Formula	Space group	Case	Method	Remark	Result
Co₃Pt₂Al	-	(110)-oriented film, t_film ≈ 8 Å, surface ∥ parent {110}_tet, Mn replacing the outermost Al	HSE06	-	spin polarisation near the Fermi level -24.83 %; largest spin moment on one atom 4.048 μB
Heusler ZrCo₂Al	-	-	PBEsol	-	density of states within about 0.4 eV of the Fermi level 0.602 states/eV per atom; spin polarisation near the Fermi level 31.36 %; largest spin moment on one atom 0.559 μB
Si2GeSn	Pmm2	neutral Si vacancy (next to 2 Ge and 2 Si), under +1.5% of biaxial strain in the (001) plane ({001} on the underlying tetragonal axes), 32-atom cell, from the pure elements	PBEsol	-	formation energy 2.6 eV
monoclinic Ag₅BiTe₆(010)	C2/m, No. 12	12.4 Å thick	PBEsol	-	density of states within about 0.2 eV of the Fermi level 0.563 states/eV per atom
monoclinic CrRu₂(100)	C2/m, No. 12	13.9 Å thick	HSE06	doubtful: it includes the strain energy of another functional's geometry	surface energy 2.9 J/m²
La2FeAlO6	C2/m	Cd substituting for Fe, 1 in 4	DD-r2SCANH	not the ground state	computed widest gap near the Fermi level 1.933 eV; computed gap between filled and empty levels 1.933 eV; net spin moment of the cell 14 μB; largest spin moment on one atom 4.162 μB
tetragonal La₂RuZn₄	P4/nmm, No. 129	-	r²SCAN	-	volume 20 Å³ per atom
tetragonal Na₂H₄AlO₄Cl	P4/nmm, No. 129	neutral native chlorine interstitial, 48-site supercell, all Δμ = 0 relative to the elemental phases	TM	doubtful: it includes the strain energy of another functional's geometry	formation energy 1.6 eV
IrSF	P3m1	sheet, 1 layer	SevenNet-l3i5+D3(BJ) (machine-learned potential)	-	cleavage energy 0.4 J/m²
BaIrPtO6	P312	(11-20) surface, 10.6 Å film	r²SCAN	-	ionization energy 5.7 eV
orthorhombic Ti₂Ru₃Ir₃Al₄	Imm2, No. 44	rhodium atom occupying an iridium lattice site (next to 6 Al, 4 Ir, 2 Ru and 2 Ti), 1/6 substitution	r²SCAN	-	lattice constant a 4.244 Å; lattice constant b 4.270 Å; lattice constant c 18.15 Å; mean distance from the doped site to its 14 nearest neighbours 2.793 Å; change in volume per atom -0.076 %
orthorhombic Ti₃VN₄	Cmmm, No. 65	neutral missing vanadium atom, 32-site supercell, all Δμ = 0 relative to the elemental phases	LDA	doubtful: it includes the strain energy of another functional's geometry	formation energy 2.6 eV
Pd4Hg3	Immm	-	SevenNet-l3i5 (machine-learned potential)	-	bulk modulus 120 GPa
LiLuC2O6	R-3	Hg substituting for Li, 1 in 4	DD-r2SCANH	doubtful	computed widest gap near the Fermi level 3.135 eV
Ti2NbAl9	Immm	(001) surface, 5.7 Å film	r2SCAN+rVV10+SOC	-	density of states within about 0.2 eV of the Fermi level 0.736 states/eV per atom
monoclinic ZrS₂Br₂	C2/m, No. 12	-	HSE06+D3	-	mean spacing of the layers 6.682 Å
orthorhombic SrCaZnP₂(100)	Cmc2₁, No. 36	8.2 Å thick	HSE03	-	electron affinity 2.7 eV
monoclinic Ca₃IrSn₃	C2/m, No. 12	-	PBEsol	without LO-TO splitting	highest zone-center phonon 204 cm⁻¹
orthorhombic Co₆CuAg	Pmm2, No. 25	-	PBEsol+SOC	-	density of states within about 0.4 eV of the Fermi level 1.100 states/eV per atom; largest spin moment on one atom 1.768 μB; largest orbital moment on one atom, in size 0.091 μB
tetragonal Ti₄CO(110)	I4₁md, No. 109	4.9 Å thick	HISS	doubtful: it includes the strain energy of another functional's geometry	surface energy 2.8 J/m²
trigonal In₂GaN₃	P31m, No. 157	neutral missing gallium atom, 36 atoms per supercell	r²SCAN	-	median energy of the optical transitions 1.663 eV
trigonal Ta₂NbCN₂(112̄0)	P3m1, No. 156	8.9 Å thick	HSE06	doubtful: it includes the strain energy of another functional's geometry	surface energy 3.1 J/m²
orthorhombic Cu₆InSi	Pmm2, No. 25	-	HSE06	-	density of states within about 0.4 eV of the Fermi level 0.228 states/eV per atom
cubic ordered AlSb₀.₇₅P₀.₂₅	P4̄3m, No. 215	-	SOGGA11	-	transverse speed of sound in a polycrystal 2.652 km/s; elastic Debye temperature 294.7 K
monoclinic LaTiO₃(001)	C2/m, No. 12	17.5 Å thick	MGGAC	-	work function 2.7 eV
triclinic Pd₅S₂	P1̄, No. 2	copper atom occupying a palladium lattice site (10-fold site), 1/20 substitution	vdW-DF3-opt1	doubtful: the average over energy may be far from the value at the Fermi level itself, and can even change the other way	density of states within about 0.4 eV of the Fermi level 0.593 states/eV per atom
hexagonal AuCu₆In	P6̄m2, No. 187	-	SCAN+rVV10	-	density of states within about 0.4 eV of the Fermi level 0.264 states/eV per atom
cubic ZnSn₂	Fm3̄m, No. 225	copper atom occupying a zinc lattice site, 1/8 substitution	PBEsol	-	substitution energy -0.2 eV
Ga7N3As4	R3	-	r²SCAN	-	lattice constant a 9.601 Å; lattice constant c 8.937 Å
monoclinic GeSi₅(001)	P2/c, No. 13	H-terminated 12.3 Å slab	HISS	-	computed smallest direct gap 2.039 eV
trigonal Na₂SO₃	P3̄, No. 147	-	sX-LDA	-	computed widest gap near the Fermi level 6.074 eV; computed gap between filled and empty levels 6.074 eV
In2MnZr2S6	C2/m	(010) surface, 16.3 Å film	AM05	not the ground state	electron affinity 4.3 eV